Simulation summary

r²SCAN shifted to the HSE06 gap run on EuB3H12 (space group Fm-3c) finished: 589 nm absorption coefficient due to k-conserving transitions = 0.00 per μm, maximum theoretical PV efficiency for a 0.5-micrometer-thick absorber (direct absorption only) = 6.3 %
r²SCAN shifted to the HSE06 gap+SOC run on AcNa3O3 (space group Pm-3m) finished: 589 nm absorption coefficient due to k-conserving transitions = 1.4 per μm, maximum theoretical PV efficiency for a 0.5-micrometer-thick absorber (direct absorption only) = 25.3 %
r²SCAN shifted to the HSE06 gap+SOC run on PuCaK2O6 (space group Fm-3m) finished: 589 nm absorption coefficient due to k-conserving transitions = 0.00 per μm, maximum theoretical PV efficiency for a 0.5-micrometer-thick absorber (direct absorption only) = 17.5 %
r²SCAN shifted to the HSE06 gap run on SrRhF6 (space group Fm-3m) finished: 589 nm absorption coefficient due to k-conserving transitions = 0.00 per μm, maximum theoretical PV efficiency for a 0.5-micrometer-thick absorber (direct absorption only) = 0.9 %
r²SCAN shifted to the HSE06 gap run on DyTb3N4 (space group Pm-3m) finished: 589 nm absorption coefficient due to k-conserving transitions = 22 per μm, maximum theoretical PV efficiency for a 0.5-micrometer-thick absorber (direct absorption only) = 21.8 %
r²SCAN shifted to the HSE06 gap run on GaZnIrTi (space group F-43m) finished: 589 nm absorption coefficient due to k-conserving transitions = 57 per μm, maximum theoretical PV efficiency for a 0.5-micrometer-thick absorber (direct absorption only) = 16.0 %
r²SCAN+rVV10 shifted to the HSE06 gap run on ordered In0.25Ga0.75As (space group P-43m) finished: 589 nm absorption coefficient due to k-conserving transitions = 6.2 per μm, maximum theoretical PV efficiency for a 0.5-micrometer-thick absorber (direct absorption only) = 29.0 %
r²SCAN shifted to the HSE06 gap run on Ag3KS2 (space group Fd-3m) finished: 589 nm absorption coefficient due to k-conserving transitions = 0.00 per μm, maximum theoretical PV efficiency for a 0.5-micrometer-thick absorber (direct absorption only) = 7.3 %